{"compound": "BaSr2Te3", "space_group": "P-3m1", "method": "r2SCAN and r2SCAN+rVV10", "ωLO,max [cm⁻¹]": 160}
{"compound": "NaPO3 (sodium metaphosphate)", "space_group": "P-1", "method": "r2SCAN", "ωLO,max [cm⁻¹]": 1345}
{"compound": "Mo3Se4S2", "space_group": "P3m1", "method": "r2SCAN and r2SCAN+rVV10", "ωLO,max [cm⁻¹]": 458}
{"compound": "double perovskite Ca2MgTeO6", "method": "r2SCAN", "ωLO,max [cm⁻¹]": 763}
{"compound": "AgInSiSe4", "space_group": "I-4", "method": "r2SCAN and r2SCAN+rVV10", "ωLO,max [cm⁻¹]": 433}
{"compound": "CuCoSnS4", "space_group": "Imma", "method": "r2SCAN", "ωLO,max [cm⁻¹]": 401}
{"compound": "C6H4Cl2N2NiS", "space_group": "Pmma", "method": "r2SCAN+rVV10 and HSE06", "ωLO,max [cm⁻¹]": 3228}
{"compound": "LaCuMgSe3", "space_group": "P2_1/m", "method": "r2SCAN", "ωLO,max [cm⁻¹]": 271}
{"compound": "CaNi2O4", "space_group": "C2/c", "method": "r2SCAN+U and HSE06", "ωLO,max [cm⁻¹]": 709}
{"compound": "CaPdP2O7", "space_group": "Imma", "method": "r2SCAN", "ωLO,max [cm⁻¹]": 1277}
{"compound": "ilmenite NiTiO3", "space_group": "R-3", "method": "PBEsol+U", "ωLO,max [cm⁻¹]": 760}
{"compound": "Ca2In2O5", "space_group": "Pnma", "method": "r2SCAN", "ωLO,max [cm⁻¹]": 646}